Simulation summary

According to rVV10, C6H10ClNPbS2 (P-1, triclinic) (remark: doubtful: it relaxed to a cell whose proportions differ from the given one's by over 8%) has a v_t (polycrystal) of 1.509 km/s and a Debye temperature from elastic wave velocities of 221.2 K.
According to PBEsol, B2PN (I-42d, tetragonal) has a v_t (polycrystal) of 8.320 km/s and a Debye temperature from elastic wave velocities of 1333 K.
According to r2SCAN, RuPt6Ni (P4/mmm, tetragonal) has a v_t (polycrystal) of 2.182 km/s and a Debye temperature from elastic wave velocities of 297.3 K.
At the PBEsol level, LaCu2O4 (I4_1/a, tetragonal) shows a v_t (polycrystal) of 2.601 km/s and a Debye temperature from elastic wave velocities of 383.2 K.
At the r2SCAN level, UCuP2 (P4/nmm) shows a v_t (polycrystal) of 2.687 km/s and a Debye temperature from elastic wave velocities of 345.3 K.
At the HSE03 level, Mn5Pb2Al (I4/mmm, tetragonal) (remark: doubtful: it relaxed to a cell whose proportions differ from the given one's by over 8%) shows a v_t (polycrystal) of 1.479 km/s and a Debye temperature from elastic wave velocities of 181.7 K.
At the PET-MAD-S 1.6 (machine-learned potential) level, HfTi3Sn2 (P-3m1) (P-3m1 order with 43% unlike pairs) shows a v_t (polycrystal) of 2.532 km/s and a Debye temperature from elastic wave velocities of 315.7 K.
At the PET-OMat-S (machine-learned potential) level, K3Ag2AuAs2 (P2/c, monoclinic) shows a v_t (polycrystal) of 1.341 km/s and a Debye temperature from elastic wave velocities of 145.8 K.
At the r2SCAN level, Cs2NiCl5 (P4/mmm, tetragonal) shows a v_t (polycrystal) of 1.676 km/s and a Debye temperature from elastic wave velocities of 173.2 K.
At the PBEsol level, LaZnGa (C2/m) shows a v_t (polycrystal) of 2.478 km/s and a Debye temperature from elastic wave velocities of 292.9 K.
At the r2SCAN level, Zr4WMn5 (P4/mmm, tetragonal) (lattice fixed to that of Ti4WMn5) shows a v_t (polycrystal) of 3.109 km/s and a Debye temperature from elastic wave velocities of 438.1 K.
At the PBEsol level, Bi2SO5 (P1, triclinic) shows a v_t (polycrystal) of 1.979 km/s and a Debye temperature from elastic wave velocities of 271.1 K.